{"formula": "Bi5Ca8S", "sg": "#82", "case": "neutral vacancy on the Bi sublattice (site 1 of 2), 28 atoms per supercell, pure elements as reference", "xc": "PBEsol", "E_f [eV]": 1.49}
{"formula": "Hf2VPt", "sg": "P4/mmm", "case": "(110) surface, 9.2 Å film", "xc": "PBEsol", "work function φ [eV]": 4.13}
{"formula": "VBr2", "sg": "P-3m1", "case": "neutral Br interstitial, 27-atom cell, V-rich", "xc": "rVV10", "remark": "not the ground state", "E_f [eV]": 3.20}
{"formula": "(110) InRuSc surface", "sg": "#107", "case": "4.7 Å thick", "xc": "r2SCAN+D3(BJ)", "work function φ [eV]": 4.14}